First-principles data

| compound | space group | system | theory | result |
|---|---|---|---|---|
| ordered Ge$_{0.375}$Si$_{0.625}$ | P3m1 | (0001) in-plane biaxial strain of -2% | Tersoff (force field) | energy relative to the unstrained structure 10.97 meV per atom; direction-averaged in-plane stress σ$_{ip}$ (positive for tension) -4.299 GPa |
| Hg$_{2}$P$_{3}$Cl | C2/c | +1.6% axial strain along [100] at fixed cross-section | DFT-PBEsol | average distance from each atom to its closest neighbor 2.423 Å; minimum first-shell distance around Hg 2.471 Å; largest Hg–ligand distance in the first coordination shell 2.483 Å |
| ordered GaSe$_{0.75}$S$_{0.25}$ | P3m1 | - | DFT (LDA) | theoretical smallest valence-to-conduction band gap at the same k-point 0.716 eV |
| GaInPAs | P3m1 | - | DFT-PBEsol | cell parameter a 4.068 Å; c 6.703 Å; ρ$_{calc}$ 5.020 g/cm^3; average distance from each atom to its closest neighbor 2.430 Å; minimum first-shell distance around As 2.482 Å; largest As–ligand distance in the first coordination shell 2.634 Å |